First-principles data

formula; symmetry; case; method; remark; result
Cd3ZnO4; Pmn21; O vacancy, site 4b at 0.23 0.68 0.6; HSE06; further charges may be stable; "(0/2+) charge transition level above the VBM 1.19 eV; (0/2+) charge transition level below the CBM 0.11 eV"
CaSeO4; I41/a; O self-interstitial (O_i); HSE06; -; "(+/2+) charge transition level above the VBM 1.44 eV; (+/2+) charge transition level below the CBM 4.34 eV; (0/+) charge transition level above the VBM 1.84 eV; (0/+) charge transition level below the CBM 3.94 eV; (2−/0) charge transition level above the VBM 3.85 eV; (2−/0) charge transition level below the CBM 1.93 eV"
layered perovskite Ca3Ti2O7; -; Ni dopant on a Ti site (Ni_Ti); r²SCAN with HSE06 band edges; -; "unpaired-electron count n_unp at a net charge of +3 3; unpaired-electron count n_unp at a net charge of +2 0.00; unpaired-electron count n_unp at a net charge of 0 0.00; unpaired-electron count n_unp at a net charge of -1 1; unpaired-electron count n_unp at a net charge of -2 2"
Ca11Al14O32; C2; Al-on-Ca antisite (Al_Ca), Wyck. 4c, x/a = 0.13, y/b = 0.36, z/c = 0.39; DD-RSH-CAM; further charges may be stable; "(0/+) charge transition level above the VBM 6.15 eV; (0/+) charge transition level below the CBM 1.22 eV; (−/0) charge transition level above the VBM 6.74 eV; (−/0) charge transition level below the CBM 0.64 eV"
Ca8Ag2Bi; C2/m; neutral Bi vacancy (V_Bi), Bi-rich conditions; r2SCAN; Another defect let the crystal relax to a form that is 14 meV per atom lower, so the crystal is unstable at 0 K, and these numbers are for the undistorted form; E_form 2.8 eV
AgGaP2Se6; P-31c; Sb dopant on a Se site (Sb_Se), growth conditions giving the lowest defect formation energy; r²SCAN+rVV10 with HSE06 band edges; -; defect formation energy at mid-gap 1.60 eV
β-WB; Cmcm; dilute La dopant on a W site (La_W); r2SCAN; with a chemical potential of -0.35 eV for the replaced atom; solution enthalpy referenced to the pure solute element 4.75 eV
Y3Mg3AgAu2; P-62m; (10-10) surface, ending in YMgAg over Mg and, on the other side, ending in Mg over Au; r2SCAN; -; "avg. surface energy γs 1.16 J m⁻²; directionally averaged mean tensile surface stress f 0.6 N/m"
diamond-cubic Ge; Fd-3m; Al–B complex (Al_Ge–B_Ge); HSE06; -; "binding energy for Fermi energy at the valence band edge (positive means attraction) -0.23 eV; binding energy for Fermi energy at mid-gap (positive means attraction) -0.23 eV; binding energy for Fermi energy at the conduction band edge (positive means attraction) -0.23 eV; binding energy for neutral pair from neutral constituents (positive means attraction) -0.23 eV"
K2(OH)Br; P21/m; F dopant on an O site (F_O); r²SCAN with HSE06 band edges; -; "(−/+) charge transition level above the VBM 3.69 eV; (−/+) charge transition level below the CBM 1.48 eV"
InAlP2; I-42d; Sn dopant on an In site (Sn_In), growth conditions giving the lowest defect formation energy; r²SCAN with HSE06 band edges; further charges may be stable; "E_f(q = +1, EF = E_VBM) -1.02 eV; E_f(q = -1, EF = E_VBM) 3.34 eV"
Y3HfN4; Cmmm; (2 0 1) face, N termination above Y3HfN2; r2SCAN; -; Δz of surface N (positive away from the slab center) -0.16 Å
Sc5Ge3; P63/mcm; dilute limit of Cr doping; r2SCAN; it replaces Sc; "solution energy referenced to the solute chemical potential at saturation 0.70 eV; volume change -6.9 Å³ per solute atom; solute magnetic moment 3.5 Bohr magnetons"
Al2SiTe; I-42d; Si vacancy (V_Si); r²SCAN+rVV10 with HSE06 band edges; further charges may be stable; emission FWHM at 300 K for hole capture in charge state -1 0.36 eV
rosiaite-type CaSb2O6; -; Si dopant on a Sb site (Si_Sb); r²SCAN with HSE06 band edges; further charges may be stable; emission linewidth at 300 K for electron capture by the 0 charge state 0.75 eV
NbS3; P21/c; P dopant on a S site (P_S), 4e site (0.13, 0.07, 0.92); HSE06; -; "(0/+) charge transition level above the VBM 0.37 eV; (0/+) charge transition level below the CBM 0.73 eV; (−/0) charge transition level above the VBM 0.88 eV; (−/0) charge transition level below the CBM 0.21 eV"